formula & method & remark & step-down hop rate per path at 25 °C [s⁻¹] & step-down hop rate per path at 100 °C [s⁻¹] & step-down hop rate per path at 250 °C [s⁻¹] & step-down hop rate per path at 400 °C [s⁻¹] \\
\hline
a single In adatom at a close-packed step of Ag(100) & transition-state theory on PBEsol with r²SCAN+rVV10's prefactor & the same calculation in r2SCAN+rVV10 missed its lab check on barriers & 2300 & 150000 & 1.7e+07 & 2.3e+08 \\
a single Mn adatom at an A step (with a square microfacet) of Au(111) & transition-state theory on r²SCAN+rVV10 & this method missed its lab check on barriers & 4.3e+06 & 6e+07 & 1.2e+09 & 6.6e+09 \\